Simulation summary

| formula | symmetry | system | method | result |
|---|---|---|---|---|
| BiBa$_{6}$P$_{3}$ | P2$_{1}$/m, monoclinic | - | the study of doping limits (r2SCAN, against HSE06's band edges) | n-type Fermi-level limit below E$_{C}$ -0.291 eV; lowest Fermi level attainable by p-type doping, referenced to the VBM -0.06 eV |
| Zr3TiFe8 | R3m | - | r²SCAN | rigidity modulus 85 GPa; modulus of elasticity in tension 212 GPa |
| Ti$_{3}$PbO$_{7}$ | P2$_{1}$/m, monoclinic | - | HSE | theoretical direct gap E$_{g}$^dir 3.67 eV |
| YGd$_{3}$O$_{6}$ | R-3, rhombohedral | $\mathrm{V_{Y}}^{0}$ defect | r²SCAN | vacancy-induced change in total magnetic moment 1 μ_B |
| AlSrSiN$_{3}$ | Pmn2$_{1}$, orthorhombic | - | r2SCAN+rVV10 | formation energy -1.5 eV atom⁻¹ |
| InSbO4 | P2/c | - | r²SCAN | rigidity modulus 79 GPa; modulus of elasticity in tension 207 GPa |
| Zr4RuTe4 | I4/m | (110) surface | r²SCAN | surface formation energy 0.4 J/m^2 |
| Ta$_{15}$Sr$_{8}$AsO$_{48}$ | P1, triclinic | - | r2SCANh | V/N 13 Å^3/atom |
| AgYbGe | P-62m, hexagonal | (11-21)-oriented surface | r²SCAN | surface formation energy 1.1 J/m^2 |
| TiAgLaO$_{4}$ | P4/nmm, tetragonal | - | G0W0 with spin-orbit coupling | theoretical band gap 3.1 eV |
| LaCuSn | P63/mmc | - | LDA | formation energy -0.6 eV atom⁻¹ |
| Mo$_{4}$VSi$_{3}$ | I4/mcm, tetragonal | - | r²SCAN | E$_{form}$ of the lowest-energy stoichiometric antisite pair 0.07 eV |